PBEsol ΔSCF on r²SCAN+rVV10 geometries gives a surface Si atom (bonded to 3 Co and 2 Si, and to O of the adsorbate; 0.1 Å below the adsorbate-free surface's top heavy atom) beside intact adsorbed OH on clean CoSi2(111) with the surface stacking sequence Si/Co/Si (at a coverage of 0.91/nm²) (remark: its lab check passed, but had no case like this) a Si 2p3/2 core-level binding energy relative to E_F (calibrated against one experimental peak) of 99.79 eV and a XPS chemical shift of Si 2p3/2 from the substrate component of 0.21 eV.
DFT-r2SCAN predicts that a Zn atom (with a share of the trapped electrons; neighbours O at 1.92, 1.97 and 2.01 Å; nearest metal In at 2.70 Å; 4.62 Å from the defect) at interstitial H (charge -1; as a hydroxyl; nearest metals In at 2.5 Å, In at 2.7 Å, Ga at 2.9 Å, In at 3.0 Å and Ga at 3.0 Å) in amorphous InGaZnO4 of low density (5.53 g/cm³) (remark: such values missed their lab check; a learned potential made the glass; it may ionize in a larger cell; metals trap two of the electrons, and in HSE06 such forms are almost never as stable as charge +1) has a C_Q(⁶⁷Zn) of 19.3 MHz and a quadrupole asymmetry parameter η of 0.42.
scalar-relativistic r²SCAN gives a two-atom system of uncharged He and Se in free space (energetically lowest electronic state obtained) an excitation energy from the lowest to the next electron configuration found at 2.8 Å of 0.09 eV.
r²SCAN on r²SCAN+rVV10 geometries predicts that intact adsorbed SiMe3Cl on uncovered (0001) face of cobalt (at a coverage of 1.19/nm²) (remark: at best metastable, as a reacted form is lower) has a WF after adsorption of 3.94 eV.
transition-state theory on RPBE with r²SCAN+rVV10's prefactor gives an isolated Cu adatom at an Mg-alloyed close-packed step edge on Cu(100) (Mg in alternate edge sites) (remark: the same calculation in r2SCAN+rVV10 missed its lab check on barriers; the adatom is metastable, as it's lower once it enters or rearranges the surface; the added element's arrangement is assumed; the prefactor is assumed, and may be tenfold off) a k_ex,down per path (T = 25 °C) of 8.9e+07 s⁻¹, a k_ex,down per path (T = 100 °C) of 7.5e+08 s⁻¹, a k_ex,down per path (T = 250 °C) of 8.5e+09 s⁻¹ and a k_ex,down per path (T = 400 °C) of 3.3e+10 s⁻¹.
CCSD(T)//ωB97X-D3(BJ) gives dissociative electron attachment to gas-phase CF3Br yielding F⁻ and CF2Br (remark: not checked against measurements) a thermochemical onset at 0 K of 1.86 eV.
BEEF-vdW on rev-vdW-DF2 geometries gives an ordered monolayer of the carboxylic acid C12H24O2 (R-COOH → RCOO* + ½ H2, R = undecyl) on bare W(110) (3.54 molecules per nm², 1 per cell) (remark: not checked against measurements; a carboxylate has bent over, and binds through its carbon too) a reaction energy per molecule relative to the uncoated surface and gas-phase molecules (negative = favorable) of -2.38 eV.
rev-vdW-DF2 gives the reaction Rh(C2H4)2(Cp)* + H* → Rh(C2H4)2* + CpH* on Rh(111) (remark: this method missed its lab check; only an estimate, as no saddle converged) an activation barrier with respect to the separately adsorbed reactants of 0.90 eV.
r²SCAN+rVV10 gives cerium-doped HfO2 in the polar Pca2_1 phase, Ce on 9.38% of cation sites (stress-free, single Hf29Ce3O64 special quasirandom structure, lowest-barrier path found without constraints for polarization reversal in 32 formula units) a V/N_cation at the transition state of 33.58 Å^3 and a theoretical E_g (at the transition state) of 2.30 eV.
r²SCAN-D4//ωB97X-D3(BJ) predicts that the gas-phase ion-pair formation e⁻ + Te(OH)(OMe) → Te(OMe)⁺ + OH⁻ + e⁻ (remark: not checked against measurements) has a thermochemical onset at 0 K of 9.40 eV.
r²SCAN+rVV10 gives Ru(0001) under a methylated silica monolayer that faces it with 2 metal-bound oxygens and 2 hydroxyl groups per Si8O12 cell (low-k model surface) (remark: not checked against measurements; an idealized interface) an energy gained as the hydroxylated monolayer bonds to the metal and releases H2 (positive if favorable) of 0.581 J/m².
harmonic transition-state theory on r²SCAN+rVV10//rev-vdW-DF2 predicts that the reaction TaH3(Cp)* → TaH2(Cp)* + H* on N-terminated ε-TaN(10-11) (remark: the same calculation in rev-vdW-DF2 missed its lab check on barriers) has a log10(k_f/s⁻¹) at 200 °C of 7.1, a log10(k_f/s⁻¹) at 300 °C of 8.2, a log10(k_f/s⁻¹) at 400 °C of 9.1 and a lg(k_rev/s⁻¹) at 300 °C, site-normalised, unit coverages of 3.5.